DFT results

Sr3Mg7Au4 (C2/m) by r2SCAN meta-GGA -> bare intraband plasma frequency ħω_p 4.02 eV, minimum unscreened plasma energy over polarizations 3.06 eV, lowest plasmon energy ħω_pl 9.06 eV, −ε_1/ε_2 at 633 nm 1.3, opaque-surface solar absorptance α_sol 24 %, light transmittance τ_v of a 10 nm layer 36 %
cubic Nb6PtSn (Pm-3) by r2SCAN meta-GGA -> bare intraband plasma frequency ħω_p 3.04 eV, lowest plasmon energy ħω_pl 20.02 eV, −ε_1/ε_2 at 633 nm 0.20, opaque-surface solar absorptance α_sol 34 %, light transmittance τ_v of a 10 nm layer 14 %, average interband ε₂ between 800 and 2500 nm 58
Pd6Ge2Si (P-62m) by r2SCAN meta-GGA -> bare intraband plasma frequency ħω_p 4.72 eV, minimum unscreened plasma energy over polarizations 4.47 eV, lowest plasmon energy ħω_pl 15.97 eV, opaque-surface solar absorptance α_sol 44 %, light transmittance τ_v of a 10 nm layer 18 %, spectral width of the hyperbolic regime 0.00 eV
orthorhombic SrCu2ZnAl (Imm2) by r2SCAN meta-GGA -> bare intraband plasma frequency ħω_p 5.79 eV, minimum unscreened plasma energy over polarizations 4.49 eV, lowest plasmon energy ħω_pl 11.68 eV, −ε_1/ε_2 at 633 nm 1.2, opaque-surface solar absorptance α_sol 27 %, light transmittance τ_v of a 10 nm layer 33 %
rhombohedral Mg3Rh2Sn2 (R-3m) by r2SCAN meta-GGA -> bare intraband plasma frequency ħω_p 5.47 eV, minimum unscreened plasma energy over polarizations 2.05 eV, lowest plasmon energy ħω_pl 14.39 eV, opaque-surface solar absorptance α_sol 41 %, light transmittance τ_v of a 10 nm layer 27 %, spectral width of the hyperbolic regime 0.54 eV
orthorhombic TiNbIrPt (Pmmm) by r2SCAN meta-GGA -> bare intraband plasma frequency ħω_p 6.59 eV, minimum unscreened plasma energy over polarizations 6.16 eV, lowest plasmon energy ħω_pl 8.26 eV, opaque-surface solar absorptance α_sol 37 %, light transmittance τ_v of a 10 nm layer 15 %, spectral width of the hyperbolic regime 0.00 eV
Ca3PtGe3 (C2/m) by r2SCAN meta-GGA -> bare intraband plasma frequency ħω_p 3.03 eV, minimum unscreened plasma energy over polarizations 1.97 eV, lowest plasmon energy ħω_pl 13.75 eV, opaque-surface solar absorptance α_sol 55 %, light transmittance τ_v of a 10 nm layer 32 %, spectral width of the hyperbolic regime 0.00 eV
orthorhombic SrCa3Pd (Pmn21) by r2SCAN+rVV10 -> bare intraband plasma frequency ħω_p 2.16 eV, minimum unscreened plasma energy over polarizations 1.99 eV, lowest plasmon energy ħω_pl 8.82 eV, −ε_1/ε_2 at 633 nm 1.8, opaque-surface solar absorptance α_sol 28 %, light transmittance τ_v of a 10 nm layer 61 %
tetragonal Ca2Cu6As5 (I4/mmm) by r2SCAN meta-GGA -> bare intraband plasma frequency ħω_p 3.30 eV, minimum unscreened plasma energy over polarizations 3.03 eV, lowest plasmon energy ħω_pl 15.37 eV, opaque-surface solar absorptance α_sol 53 %, light transmittance τ_v of a 10 nm layer 34 %, spectral width of the hyperbolic regime 0.00 eV
hexagonal NbWIr6 (P-6m2) by r2SCAN meta-GGA -> bare intraband plasma frequency ħω_p 4.81 eV, minimum unscreened plasma energy over polarizations 4.45 eV, lowest plasmon energy ħω_pl 13.62 eV, opaque-surface solar absorptance α_sol 41 %, light transmittance τ_v of a 10 nm layer 11 %, spectral width of the hyperbolic regime 0.00 eV
cubic MgRhSb (F-43m) by r2SCAN meta-GGA -> bare intraband plasma frequency ħω_p 6.67 eV, lowest plasmon energy ħω_pl 3.06 eV, transparency window width above the plasmon energy 0.00 eV, −ε_1/ε_2 at 633 nm 0.28, opaque-surface solar absorptance α_sol 33 %, light transmittance τ_v of a 10 nm layer 43 %
tetragonal BaMg2PtGe (I4mm) by r2SCAN meta-GGA -> bare intraband plasma frequency ħω_p 3.85 eV, minimum unscreened plasma energy over polarizations 2.89 eV, lowest plasmon energy ħω_pl 11.16 eV, −ε_1/ε_2 at 633 nm 0.08, opaque-surface solar absorptance α_sol 47 %, light transmittance τ_v of a 10 nm layer 26 %